DFT results

Q: What does GGA-PBEsol give for GaInO3 in R-3 (-0.5% biaxial strain in the (0001) plane)?
A: The hole conductivity effective mass (directional harmonic mean) is 1.709 m0, the E_strain is 0.753 meV atom⁻¹ and the direction-averaged in-plane stress σip (positive for tension) is -1.905 GPa.

Task: estimate the PBE+U result for V2LuNa3O8 in P2_1/c.
Answer: net magnetization 0.00 μB/atom